Computed values

At the r²SCAN level, the recoil ejection of Hf from the surface of clean monoclinic HfO2(-111) surface (Hf recoil at polar 50° from the outward normal, random open azimuth, Hf 0.91 Å below the topmost atom with 6 bonds to surface O atoms, 1.31 nm² slab cell, 0 K) shows a mean d_Hf-O to the surface prior to the kick of 2.13 angstrom, a q_Bader of the kicked Hf (before the kick) of 2.60 e and an average Bader charge on the bonded O neighbours prior to recoil of -1.30 e.
At the rev-vdW-DF2 level, the band of the bend of OH bonded to Si (6 modes per cell) at the reacting site before the step O-H* + HfCl4 → O-HfCl3* + HCl on α-quartz SiO2(10-10) with 7.6 vicinal silanols per nm² (1.3 nm² cell) (remark: such values missed their lab check in r2SCAN+rVV10) shows an intensity-weighted average harmonic wavenumber of 1023 cm⁻¹.